First-principles data

- LaMg₂As₂, thin film exposing the (101̄1) face, roughly 10 angstroms thick, using the ordered phase's crystallographic axes: r2SCAN-L electronic DOS in a window of about ±0.2 eV centered on the Fermi energy 0.479 states/eV per atom
- TaCoAl2 [P4/mmm], (110) surface, 12.0 Å film: hybrid DFT (HSE06) electronic DOS in a window of about ±0.2 eV centered on the Fermi energy 0.287 states/eV per atom, spin polarisation near the Fermi level 5.55 %, max. atomic spin moment m_s 1.654 Bohr magnetons
- TiZrMg₂ [P4mm, tetragonal], (110) surface, 4.2 Å thick: hybrid DFT (HSE06) electronic DOS in a window of about ±0.2 eV centered on the Fermi energy 0.849 states/eV per atom
- ScZr8 [P6/mmm], (10-10) surface, 7.4 Å film: r2SCAN+SOC electronic DOS in a window of about ±0.2 eV centered on the Fermi energy 1.654 states/eV per atom
- Cu₂AgCa₂ [C2/c, monoclinic], (100) surface, 14.2 Å thick: DFT (r2SCAN) electronic DOS in a window of about ±0.2 eV centered on the Fermi energy 0.457 states/eV per atom
- Mg4Au3Ga [P4/mmm], (110) surface, 6.9 Å film: DFT-PBEsol (remark: doubtful) electronic DOS in a window of about ±0.2 eV centered on the Fermi energy 0.350 states/eV per atom
- Nb₄N₅ [I4/m, tetragonal], (110) surface, 19.3 Å thick: hybrid DFT (HSE06) electronic DOS in a window of about ±0.2 eV centered on the Fermi energy 0.140 states/eV per atom
- NbCuTe2 [P21/m]: DFT (r2SCAN) electronic DOS in a window of about ±0.2 eV centered on the Fermi energy 0.314 states/eV per atom